Computed values

aragonite-type LaBO3; r2SCAN+rVV10; formation energy per atom -3.39 eV per atom